{"formula": "cubic BAs", "sg": "F-43m", "case": "interstitial F, charge -1", "xc": "DFT-HSE06", "separation between the fluorine atom and each of its 4 nearest arsenic atoms [Å]": 2.12, "spring constant along the F–As axis for each of the 4 nearest As atoms [eV/Å²]": 3.2, "separation between the fluorine atom and each of its 6 nearest boron atoms [Å]": 2.44, "spring constant along the F–B axis for each of the 6 nearest B atoms [eV/Å²]": 2.7}